We ran r2SCAN meta-GGA on Pd₆Cu₂Zn in #69 and found that its cell volume per atom is 13.9 Å^3/atom.
We ran HSE06 hybrid DFT on La₂PdGe₂ in #12 and found that its computed band gap is 0.00 eV.